Simulation summary

Compound  System  Method  Remark  Quadrupole coupling C_Q of ¹⁷O [MHz]  Field-gradient asymmetry η
amorphous InGaZnO4 (a-InGaZnO4)  O atom (bonded to 1 In, 1 Ga and 1 Zn; 2.93 Å from the defect) at an O vacancy (charge 0; the missing O was bonded to 2 Ga and 1 Zn; nearest metals Ga at 1.6 Å, Ga at 1.6 Å, Zn at 2.0 Å, Zn at 3.8 Å and In at 3.8 Å)  DFT-r2SCAN  such values missed their lab check; a learned potential made the glass  5.68  0.14